lithium silver sulfide (LiAgS) (F-43m, cubic) by r²SCAN+rVV10 -> incompressibility 59 GPa
MgPd2Sn (Fm-3m) by DFT-PBE -> incompressibility 113 GPa
Al3O4F (Cc) by r²SCAN+rVV10 -> incompressibility 208 GPa
PtF3 (R-3) by DFT-r2SCAN -> incompressibility 43 GPa